Simulation summary

When a sheet of InSbS3 is calculated with HSE06@PBE, the ionization potential is 6.42 eV.

We ran DFT-HSE06 on a two-dimensional crystal of Sb2Te3 (under an in-plane biaxial strain of +1.5%) and found that its ionization potential is 5.28 eV.